First-principles data

* Si, Al interstitial, charge +2, spin 1/2, about Td symmetry, nucleus: Si with 4 Si at 2.35 to 2.36 Å, 4.85 Å from the atom with the most spin, mean of 4 alike: PBEsol on HSE06 geometries (remark: another electronic state than HSE06's; not a gapped ground state in this method) net unpaired spin inside the atomic Voronoi polyhedron 0.004 electrons